Calculated properties

Calculations on the reaction [C8H17O3P]H* + MoO2Cl2 → [C8H17O3P]MoO2Cl* + HCl at a full inhibitor layer of octylphosphonic acid (bound by OctPO3H2 → OctPO3H2*; 4.5 per nm²) on a-Al2O3 (7.2 OH/nm²) (supercell area 1.11 nm², p_gas = 10 Pa) with transition-state theory on rev-vdW-DF2//r2SCAN+rVV10 (remark: not checked against measurements; from a constrained structure, not a true saddle; one patch of a glass that a learned potential made; the constraint may raise the top; the products lie above the transition state; the reference layer relaxed to a lower form; the slab has a lower form; with estimated vibrations) yield an Arrhenius activation energy of the reaction from the adsorbed state at 400 °C of 1.56 eV, a lg(k/s⁻¹) for the reaction starting from the adsorbed state, 400 °C of 0.7 and a log10 of the reaction probability at 400 °C of -14.3. With transition-state theory on rev-vdW-DF2//r2SCAN+rVV10, we obtain for the reaction [C5H7O2]* + Ru(PhEt)(Et-chd) → [C5H7O2]Ru(PhEt)* + Et-chd (Ru(PhEt)(Et-chd) = (1-ethyl-1,4-cyclohexadiene)(ethylbenzene)ruthenium) at a full inhibitor layer of acetylacetone (enol) (bound by Hacac → C5H7O2* + ½ H2; 2.7 per nm²), less one molecule per cell, on Cu (111), bare (supercell area 1.48 nm², p_gas = 10 Pa) (remark: not checked against measurements; from a constrained structure, not a true saddle; the constraint may raise the top; the true top may be higher; with estimated vibrations) an Arrhenius activation energy of the reaction from the adsorbed state at 250 °C of 1.65 eV, a lg(k/s⁻¹) for the reaction starting from the adsorbed state, 250 °C of 0.0 and a log10 of the reaction probability at 250 °C of -10.8. Calculations on the reaction MoO2Cl2 → MoO2Cl* + Cl* at a full inhibitor layer of aniline (bound by aniline → C6H6N* + ½ H2; 3.3 per nm²), less one molecule per cell, on Ru (10-10), bare (supercell area 0.92 nm², p_gas = 10 Pa) with transition-state theory on r2SCAN+rVV10 (remark: not checked against measurements; from a constrained structure, not a true saddle; r2SCAN+rVV10's magnetism here may be an artefact; with estimated vibrations) yield an Arrhenius activation energy of the reaction from the adsorbed state at 400 °C of 0.60 eV, a log10(A / s⁻¹) for the reaction from the adsorbed state at 400 °C of 13.2, a lg(k/s⁻¹) for the reaction starting from the adsorbed state, 400 °C of 8.7, a log10 of the reverse rate constant in s⁻¹ at 400 °C of 12.5 and a log₁₀ of the forward reaction rate per surface site (s⁻¹) at 400 °C, back reaction ignored of 4.2. Calculations on the reaction RuCpEt(CO)2 → Ru(C5H5)(CO)2* + Et* (RuCpEt(CO)2 = dicarbonyl(cyclopentadienyl)(ethyl)ruthenium) at a full inhibitor layer of aniline (bound by aniline → C6H6N* + ½ H2; 4.5 per nm²), less one molecule per cell, on bare TiN(100) surface (supercell area 1.78 nm², p_gas = 10 Pa) with transition-state theory on r2SCAN+rVV10 (remark: not checked against measurements; with estimated vibrations) yield an Arrhenius activation energy of the reaction from the adsorbed state at 250 °C of 1.48 eV, a log10(A / s⁻¹) for the reaction from the adsorbed state at 250 °C of 14.8, a lg(k/s⁻¹) for the reaction starting from the adsorbed state, 250 °C of 0.6, a log10 of the reverse rate constant in s⁻¹ at 250 °C of 9.5 and a log₁₀ of the forward reaction rate per surface site (s⁻¹) at 250 °C, back reaction ignored of -5.5. Calculations on the reaction CH3O3S* + H2 → MeSO3H + H* at a full inhibitor layer of methanesulfonic acid (bound by MeSO3H → CH3SO3* + ½ H2; 5.9 per nm²) on Mo (110), bare (supercell area 1.54 nm², p_gas = 10 Pa) with transition-state theory on r2SCAN+rVV10 (remark: this method missed its lab check on layers' densities and losses; a higher saddle may lie on the way; an unconfirmed saddle; with estimated vibrations) yield an Arrhenius activation energy of the reaction from the adsorbed state at 250 °C of 1.08 eV, a log10(A / s⁻¹) for the reaction from the adsorbed state at 250 °C of 14.4, a lg(k/s⁻¹) for the reaction starting from the adsorbed state, 250 °C of 4.0, a log10 of the reverse rate constant in s⁻¹ at 250 °C of 8.2 and a log10 of the reaction probability at 250 °C of -11.6. With transition-state theory on r2SCAN+rVV10, we obtain for the reaction O-H* + CoCp2 → O-Co(C5H5)* + CpH (CoCp2 = bis(cyclopentadienyl)cobalt) on amorphous HfO2 with 6.7 OH per nm² (1.19 nm² cell, gas at 10 Pa) (remark: this method missed its lab check on sticking probabilities; a spin crossing wasn't calculated; one patch of a glass that a learned potential made) an Arrhenius activation energy of the reaction from the adsorbed state at 250 °C of 1.35 eV, a log10(A / s⁻¹) for the reaction from the adsorbed state at 250 °C of 12.3, a lg(k/s⁻¹) for the reaction starting from the adsorbed state, 250 °C of -0.7, a log10 of the reverse rate constant in s⁻¹ at 250 °C of 6.6 and a log10 of the reaction probability at 250 °C of -8.7. With transition-state theory on rev-vdW-DF2//r2SCAN+rVV10, we obtain for the reaction O-H* + Si(NCO)4 → O-Si(NCO)3* + HNCO at a full inhibitor layer of (dimethylamino)trimethylsilane (bound by SiMe3(NMe2) + H* → SiC3H9* + C2H7N; 0.7 per nm²) on methylated a-SiO2 representing SiOCH, with surface densities of 2.8 nm⁻² for Si-CH3 and 1.4 nm⁻² for OH (supercell area 1.45 nm², p_gas = 10 Pa) (remark: not checked against measurements; one patch of a glass that a learned potential made; the slab may have a lower form; with estimated vibrations) an Arrhenius activation energy of the reaction from the adsorbed state at 250 °C of 1.66 eV, a lg(k/s⁻¹) for the reaction starting from the adsorbed state, 250 °C of -4.9, a log10 of the reverse rate constant in s⁻¹ at 250 °C of -3.2, an Arrhenius activation energy for product desorption into the gas phase at 250 °C of 0.25 eV, a log10 of the desorption rate constant of the gaseous product in s⁻¹ at 250 °C of 12.9 and a log10 of the reaction probability at 250 °C of -17.5. With transition-state theory on rev-vdW-DF2//r2SCAN+rVV10, we obtain for the reaction C6H6N* + H2 → aniline + H* at a full inhibitor layer of aniline (bound by aniline + OH* → C6H6N* + H2O; 2.7 per nm²) on amorphous MoO3, OH coverage 4.1 nm⁻² (native MoOx model) (supercell area 1.46 nm², p_gas = 10 Pa) (remark: r2SCAN+rVV10 missed its lab check on layers' densities and losses; a lower path may exist; a structure isn't fully relaxed; one patch of a glass that a learned potential made) an Arrhenius activation energy of the reaction from the adsorbed state at 250 °C of 1.82 eV, a lg(k/s⁻¹) for the reaction starting from the adsorbed state, 250 °C of -7.8, a log10 of the reverse rate constant in s⁻¹ at 250 °C of 2.0 and a log10 of the reaction probability at 250 °C of -20.1.